Calculated properties

## K₂CaSn₂S₄(100) slab (space group C2/m, no. 12), d_slab = 6.5 Å
r²SCAN+D3(BJ) results
surface energy σ: 0.37 J/m^2

## Nb3N2 (space group R-3c), (10-11) surface, 4.3 Å film
HISS results
remark: doubtful: it includes the strain energy of another functional's geometry
surface energy σ: 2.51 J/m^2

## TaNbMoMn (space group P4mm), (110) surface, 8.8 Å film
GGA-PBEsol results
surface energy σ: 2.86 J/m^2

## pyrite-type GeN₂(001) slab (space group Pa3̄, no. 205), d_slab = 4.7 Å
MACE-MPA-0+D3(BJ) (machine-learned potential) results
surface energy σ: 1.12 J/m^2

## Sr₈Ag(001) slab (space group I4/mmm, no. 139), d_slab = 8.8 Å
GGA-PBEsol results
surface energy σ: 0.37 J/m^2

## RbKMgH₄(100) slab (space group I4mm, no. 107), d_slab = 6.1 Å
sX-LDA results
remark: doubtful: it includes the strain energy of another functional's geometry
surface energy σ: 0.44 J/m^2

## Nb₁₁Mo(010) slab (space group Cmmm, no. 65), d_slab = 13.8 Å
GGA-PBEsol results
surface energy σ: 2.35 J/m^2

## InAlAsSb(112̄0) slab (space group P3m1, no. 156), d_slab = 4.3 Å
r²SCAN results
surface energy σ: 0.42 J/m^2